Calculated properties

Sr2FeAs2O8 (C2/m)
functional: PBE+U
calculated k-mesh bandgap (can be wider than the actual bandgap, values under 0.1 eV given as 0): 3.00 eV

Er10NiAl3 (P63/mmc)
functional: GGA-PBE
remark: 4f levels left out
calculated k-mesh bandgap (can be wider than the actual bandgap, values under 0.1 eV given as 0): 0.00 eV

Tb3Bi3V2O14 (R-3m)
functional: r²SCAN
remark: 4f levels left out
calculated k-mesh bandgap (can be wider than the actual bandgap, values under 0.1 eV given as 0): 0.00 eV

Y2Fe3Co4B3 (P6/mmm)
functional: GGA-PBE
calculated k-mesh bandgap (can be wider than the actual bandgap, values under 0.1 eV given as 0): 0.00 eV

Ho2Mn4Si5 (Ibam)
functional: GGA-PBE
remark: 4f levels left out
calculated k-mesh bandgap (can be wider than the actual bandgap, values under 0.1 eV given as 0): 0.00 eV

Mn2CrVO6 (P21/m)
functional: PBE+U
calculated k-mesh bandgap (can be wider than the actual bandgap, values under 0.1 eV given as 0): 0.64 eV

Na2CoF4 (P21/c)
functional: r²SCAN
calculated k-mesh bandgap (can be wider than the actual bandgap, values under 0.1 eV given as 0): 2.00 eV

Na8Cu3Mn2O10 (Cm)
functional: r²SCAN
calculated k-mesh bandgap (can be wider than the actual bandgap, values under 0.1 eV given as 0): 0.68 eV

Mg4Pr5Mn2 (Pbam)
functional: GGA-PBE
remark: 4f levels left out
calculated k-mesh bandgap (can be wider than the actual bandgap, values under 0.1 eV given as 0): 0.00 eV

Ba2PrMn3O9 (P-3c1)
functional: r²SCAN
remark: 4f levels left out
calculated k-mesh bandgap (can be wider than the actual bandgap, values under 0.1 eV given as 0): 0.00 eV

CsBeNiF6 (Imma)
functional: PBE+U
calculated k-mesh bandgap (can be wider than the actual bandgap, values under 0.1 eV given as 0): 1.89 eV

Mn3B2TiO8 (Pmc21)
functional: PBE+U
calculated k-mesh bandgap (can be wider than the actual bandgap, values under 0.1 eV given as 0): 1.27 eV

FeNiGe2O6 (C2/c)
functional: PBE+U
calculated k-mesh bandgap (can be wider than the actual bandgap, values under 0.1 eV given as 0): 1.60 eV

YMnGa3 (P4/mmm)
functional: GGA-PBE
calculated k-mesh bandgap (can be wider than the actual bandgap, values under 0.1 eV given as 0): 0.00 eV

Mg4LaFe (P-62m)
functional: GGA-PBE
calculated k-mesh bandgap (can be wider than the actual bandgap, values under 0.1 eV given as 0): 0.00 eV

Sr4NiMoO8 (Cmmm)
functional: r²SCAN
calculated k-mesh bandgap (can be wider than the actual bandgap, values under 0.1 eV given as 0): 1.17 eV